First-principles data

Compound, Case, Theory, Remark, Al 2p3/2 binding energy shift relative to the substrate peak [eV]
clean surface of Al₂O₃ in the amorphous phase, "surface Al atom (bonded to 3 O, and to C of the adsorbate; 0.3 Å below the adsorbate-free surface's top heavy atom) beside intact adsorbed CO, 0.90 nm⁻² coverage", PBEsol ΔSCF on r²SCAN+rVV10 geometries, "one small patch, and a learned potential made the glass", -0.18